Calculated properties

[r2SCAN+rVV10] SiH2(NMe2)2 adsorbed on α-cristobalite SiO2(101) with 2.4 OSiMe3 and 2.4 OH per nm², molecularly adsorbed at 0.61 per nm² (remark: distant slab atoms move, so it may depend on the cell's size; one of several forms of this termination): surface deformation energy = 0.48 eV, deformation energy of the adsorbate = 0.10 eV, E_int between the deformed adsorbate and surface = -1.28 eV, dispersion component of the adsorption energy from the nonlocal correlation functional = -0.69 eV